Calculated properties

RhSmSn in P6̄2m, No. 189, (112̄1) slab / learned potential, on a structure that it relaxed and DFT didn't / adsorption energy of H by a learned potential, on a structure that it relaxed and DFT didn't: -0.50 eV